| Crystal | Symmetry | Functional | Remark | net magnetization [μ_B/atom] |
|---|---|---|---|---|
| antiperovskite La3InO | - | r2SCAN meta-GGA | - | 0.0 |
| Ga2Ti2O7 | I4/m | r2SCAN meta-GGA | - | 0.0 |
| K3Cu5Se5 | Cmcm | r2SCAN+rVV10 | - | 0.0 |
| Mg3P2 | P-3m1 | HSE06 hybrid DFT | - | 0.0 |
| Sr3NdGe4O12 | P4/mmm | r2SCAN+rVV10 | 4f moments left out | 0.0 |
| RuPtAl2 | P4/mmm | r2SCAN meta-GGA | - | 0.0 |
| RbBiS2 | R-3m | r2SCAN meta-GGA | - | 0.0 |
| Li2Se2 | R-3m | r2SCAN+D4 | - | 0.0 |
| Rb4Cu6O5 | P-62c | r2SCAN+U | - | 0.0 |
| SrTa4O8 | Cm | r2SCAN meta-GGA | - | 0.0 |
| Sc2OS | P-3m1 | r2SCAN meta-GGA | the magnetic order is undecided | 0.2 |
| Ba2PtTiO6 | Fm-3m | r2SCAN+U | - | 0.0 |
| CaMnNH | P2_1/m | r2SCAN meta-GGA | - | 0.0 |
| Zr3Al | Pm-3n | GGA-PBEsol | - | 0.0 |
| MgCd2ZnO4 | Imma | r2SCAN meta-GGA | - | 0.0 |
| Ca2Mg2(CN2)N2 | P6_3/mmc | HSE06 hybrid DFT | - | 0.0 |
| TiCo4Be3 | Im-3m | r2SCAN meta-GGA | - | 0.0 |
| TaNi2TeSe | Pnma | r2SCAN+rVV10 | - | 0.0 |
| MgSnN2 | Pna2_1 | r2SCAN+rVV10 | - | 0.0 |
| KAsS2 | Cc | r2SCAN+rVV10 | - | 0.0 |
| Be3SeS2 | Cc | HSE06 hybrid DFT | - | 0.0 |
| K2Te2 | Pbam | r2SCAN+rVV10 | - | 0.0 |
| Sm4MgGa6Al6 | Im-3m | r2SCAN meta-GGA | 4f moments left out | 0.0 |
| Ag3Mg2In3S8 | R-3m | r2SCAN meta-GGA | - | 0.0 |